DFT results

crystal; space group; system; functional; remark; result
zirconium disilicide; Cmcm, #63; antisite disorder, long-range order parameter 0.89, where 1 is ordered and 0 random; PBEsol; -; "electronic density of states at the Fermi energy, N(E_F) 0.28 states/(eV atom); energy per atom relative to the perfect crystal 0.131 eV per atom"
tungsten; Im-3m, #229; free-standing 0.48 nm thick (100) film, 3 atomic layers; r2SCAN; "magnetic here, unlike the bulk, perhaps spuriously; functionals differ widely on its moments"; electronic density of states at the Fermi energy, N(E_F) 0.854 states/(eV atom)
scandium trialuminide; Pm-3m, #221; free-standing 1.18 nm thick (111) film, 5 atomic layers, with 3.5 H atoms/nm² adsorbed in an ordered layer on the top face; r2SCAN; -; N(E_F) per atom of the conductor 0.358 states/(eV atom)
ditantalum nitride; P-3m1, #164; randomly placed Ta vacancies, 6.1 per 100 lattice sites, or 9% of the Ta sites; PBEsol; -; electronic density of states at the Fermi energy, N(E_F) 0.39 states/(eV atom)
Rh; Fm-3m; randomly placed Al atoms on Rh sites, 12.0 per 100 lattice sites; LDA on PBEsol geometries; -; electronic density of states at the Fermi energy, N(E_F) 1.1 states/(eV atom)
IrAl; Pm-3m, #221; free-standing 0.45 nm thick (100) film, 3 atomic layers, both faces Al-terminated; PBEsol + non-self-consistent spin-orbit coupling on rescaled r2SCAN geometries; -; electronic density of states at the Fermi energy, N(E_F) 0.685 states/(eV atom)
copper; Fm-3m, #225; free-standing 0.72 nm thick (100) film, 4 atomic layers; RPBE on rescaled r2SCAN geometries; -; electronic density of states at the Fermi energy, N(E_F) 0.346 states/(eV atom)
MoSi2; I4/mmm; free-standing 1.13 nm thick (110) film, 5 atomic layers, with 5.6 O atoms/nm² adsorbed in an ordered layer on the top face; PBEsol on rescaled r2SCAN geometries; -; N(E_F) per atom of the conductor 0.294 states/(eV atom)